Simulation summary

## Y2Bi2O7 (P2_1), neutral missing O atom
DFT (r2SCAN) results
change in total supercell magnetisation on introducing a vacancy: 0.00 μ_B

## Ho6TlGa2 (Immm), neutral Tl vacancy
DFT (r2SCAN) results
remark: 4f moments left out
change in total supercell magnetisation on introducing a vacancy: 0.00 μ_B